Simulation summary

* 3C-SiC [F-43m], Au on Si's site, 3C polytype, charge -1, spin 1, about C3v symmetry, nucleus: Si with 4 C at 1.82 to 1.90 Å, 3.06 Å from the atom with the most spin, mean of 3 alike: HSE (remark: the ground state is unsure) site spin magnetisation (Voronoi-cell integration) 0.013 electrons, integrated s spin density inside the atomic PAW sphere 0.001 electrons, atomic p spin population ρ_p (PAW sphere) 0.002 electrons, d contribution to the site's PAW-sphere spin magnetisation 0.003 electrons